1. SrBiF7 in P21/m, electrons: HSE06 + spin-orbit coupling 300 K Seebeck coefficient when doped to 1e+18 carriers per cubic centimeter -480 μV/K, 300 K Seebeck coefficient when doped to 1e+19 carriers per cubic centimeter -285 μV/K, 300 K Seebeck coefficient when doped to 1e+20 carriers per cubic centimeter -115 μV/K, 300 K Seebeck coefficient when doped to 1e+21 carriers per cubic centimeter -29 μV/K